First-principles data

Task: estimate the MS-PBEl result for MnRuV6 (P4/mmm, No. 123) (remark: doubtful: it includes the strain energy of another functional's geometry).
Answer: energy of formation -0.2 eV/atom

Q: What does LDA give for GePtSi (Pnma, No. 62) (remark: doubtful: it includes the strain energy of another functional's geometry)?
A: The energy of formation is -0.3 eV/atom.

Q: What does HSE06 give for Cd6MgS8Zn (P-42m, No. 111) (at 1 GPa)?
A: The lattice constant a is 5.767 Å, the lattice constant c is 11.54 Å, the density is 4.414 g/cm³, the mean distance to the nearest neighbour is 2.450 Å, the shortest distance from S to its first shell of neighbours is 2.359 Å and the longest distance from S to its first shell of neighbours is 2.536 Å.

Task: estimate the DSH result for MgO6Sc2Zr (R3, No. 146).
Answer: calculated smallest direct gap 7.476 eV